DFT results

- γ-Ba4Ta2O9 [#176], Ca-on-Ba substitution (site 3 of 3), 1 in 8: DFT-PBEsol calculated largest Eg near the Fermi energy 4.082 eV, calculated energy separation between the highest filled and lowest empty states 4.082 eV